| crystal | case | functional | remark | result |
|---|---|---|---|---|
| cleavage of Si-O in Si(CH$_2$OH)(OH)$_2$-OSiH$_3$ by H$_3$PO$_4$ in water, Si(CH$_2$OH)(OH)$_2$-OSiH$_3$ being a cluster model of either a low-k film or a silane monolayer | 3 additional explicit H₂O, etchant at 1 mol L⁻¹, associative reaction path | LC-ωPBE-D3(BJ)/SMD//B3LYP-D4 | this method missed its lab check | Gibbs energy of the reactant complex relative to the separated reactants (25 °C) 10.5 kJ/mol; Gibbs energy of the first intermediate relative to the separated reactants (adduct, 25 °C) 48.0 kJ/mol; Gibbs energy of the second transition state relative to the separated reactants (H transfer, 25 °C) 62.7 kJ/mol; Gibbs energy of the second intermediate relative to the separated reactants (adduct, 25 °C) 59.2 kJ/mol; Gibbs energy of the third transition state relative to the separated reactants (Si-O breaks, 25 °C) 63.6 kJ/mol; Gibbs energy of the product complex relative to the separated reactants (25 °C) 26.4 kJ/mol |
| bare Cu(111) slab | one impact of a neutral 25 eV Ne atom, normally incident, aimed 0.71 Å from one top-layer Cu atom and 1.90 Å from another, substrate temperature 0 K, depths relative to the highest substrate atom, negative above it | r²SCAN molecular dynamics | the pseudopotentials make the closest collision's repulsion too low; one trajectory, not a mean | distance from the projectile to its nearest atom (at 0.8 fs) 3.50 Å; distance from the projectile to its nearest atom (at 5 fs) 2.86 Å; distance from the projectile to its nearest atom (at 9.3 fs) 2.24 Å; distance from the projectile to its nearest atom (at 13.6 fs) 1.64 Å; distance from the projectile to its nearest atom (at 18.7 fs) 1.23 Å; distance from the projectile to its nearest atom (at 19.9 fs) 1.24 Å |